Computed values

We ran HSE06 on a (10-10) film of Ca3RhIn3Ge2 (about 13 Å thick (on the ordered crystal's own axes), with Y for the outermost Ca) and found that its calculated band gap is 0.00 eV.
When S-site Se in rock-salt YS (Fm-3m, no. 225) (12.5% Se doping) is calculated with HSE06, the electronic DOS in a window of about ±0.4 eV centered on the Fermi energy is 0.343 states/eV per atom.